Calculated properties

| Compound | Symmetry | Method | Volume [Å³/atom] |
|---|---|---|---|
| orthorhombic intermetallic NiRu₅Ga₆ | Immm, no. 71 | r2SCAN | 13.3 |